Calculated properties

Calculations on the (100) surface of In2GaP3 in Imm2 (6.0 Å film) with LDA yield an average nearest-neighbor distance of 2.393 angstrom, a slab thickness between the outermost nuclei of 4.517 angstrom and a closest atom–atom distance of 2.297 angstrom.

Calculations on Fe1 Li1 S1 Se1 (11-20) in P3m1 (8.8 Å thick) with LDA (remark: doubtful) yield an average nearest-neighbor distance of 2.221 angstrom, a slab thickness between the outermost nuclei of 8.349 angstrom and a closest atom–atom distance of 2.042 angstrom.

Calculations on B1 RbF (001) (11.2 Å thick) with PBEsol yield an average nearest-neighbor distance of 2.766 angstrom, a slab thickness between the outermost nuclei of 8.422 angstrom and a closest atom–atom distance of 2.758 angstrom.

Calculations on the (10-10) surface of MoAl5 in P6322 (12.8 Å film) with PBE yield an average nearest-neighbor distance of 2.700 angstrom, a slab thickness between the outermost nuclei of 11.39 angstrom and a closest atom–atom distance of 2.601 angstrom.